First-principles data

CaMo₂B₆ [Immm] / r2SCAN / bandwidth of hyperbolic dispersion 0.00 eV / avg. Im ε_inter for λ from 800 to 2500 nm 27
Rh₂VSn [I4/mmm] / r2SCAN / ΔHf -0.5 eV per atom
PbSO₃ [Pnma] / r2SCAN / valence-band separation Ev1 − Ev2 0.00 eV
GaTi₄Te₈ [F-43m] / r2SCAN+rVV10 / abs(CQ) for Ti 15.8 MHz / highest zero-field quadrupole resonance frequency of the Ti nuclei 3.21 MHz
Mg4Se3S [R3m] / r2SCAN+rVV10 shifted to the HSE06 gap / E_onset (direct absorption, α = 1/μm) 3.74 eV / computed onset energy in excess of the band gap Eg 0.05 eV / E_onset (direct absorption, α = 10/μm) 4.91 eV / direct optical absorption coefficient α at λ = 589 nm 0.00 per μm / ideal solar cell efficiency for a 0.5 μm thick absorber with direct absorption only 0.4 %
Y₃Ir₃In₂Sn [Amm2] / r2SCAN / real dielectric function ε1(633 nm) 0.68 / imaginary permittivity ε″ at 633 nm 12
CaPdAlSi₂ [I-4m2] / r2SCAN / 4d orbital population per Pd atom (occupied states) 9.3 / barycentre of the filled part of the Pd 4d band referenced to the Fermi energy -4.09 eV / 3p orbital population per Al atom (occupied states) 2.3 / barycentre of the filled part of the Al 3p band referenced to the Fermi energy -4.74 eV / 3p orbital population per Si atom (occupied states) 3.3 / barycentre of the filled part of the Si 3p band referenced to the Fermi energy -3.73 eV
KH₂Te [Cmcm] / r2SCAN / D(EF) with spin-orbit interaction 0.07 per eV per atom